DFT results

a single Fe adatom at a close-packed step of Au(100) / DFT (PBEsol) (remark: the same calculation in r2SCAN+rVV10 missed its lab check on barriers) / migration barrier on the upper terrace, by hopping 1.104 eV / ledge diffusion barrier, hopping at the foot of the step 0.660 eV / E_a for step descent by hopping (initial state at the upper step edge) 1.332 eV / excess energy of the hop-down transition state over the terrace-hop transition state 0.276 eV / descent saddle-point energy for the exchange mechanism, relative to the upper-edge adsorption site 0.311 eV / step-edge (Ehrlich–Schwoebel) barrier for interlayer exchange, descent saddle minus terrace saddle -0.746 eV
bare β-Ga2O3(010), Si atom (in F3Si; bonded to 3 F, and to O of the surface) of reacted SiF4 (split into F3Si (on Ga and O) and F (on Ga)), coverage 0.73 per nm² / HSE06 ΔSCF on r2SCAN+rVV10 geometries (remark: not checked against measurements; the surface is metastable, as it has a lower form; other products may be lower) / ΔE_B(Si 2p3/2) relative to Si bound to 4 F in SiF4(g) -1.58 eV
bare Ru(0001), band of the rock of CH3 bonded to C (4 modes per cell) at the reacting site after the step ZnEt* → Zn* + Et* (earlier: ZnEt2 dissociates at its bond to Et), 1.0 nm² cell / r2SCAN+rVV10 (remark: such values missed their lab check in r2SCAN+rVV10; the product may have lower forms) / minimum harmonic wavenumber among the band's modes 989 cm⁻¹ / ω_harm (highest mode of the band) 1000 cm⁻¹
gaseous Cr(CO)5(CNMe), name: pentacarbonyl(methyl isocyanide)chromium / ωB97X-D3(BJ) / Hirshfeld partial charge on chromium 0.19 e / min. signed Hirshfeld charge on one CO ligand -0.08 e / highest q_Hirshfeld among the carbonyl ligands -0.06 e / Hirshfeld charge on MeNC 0.14 e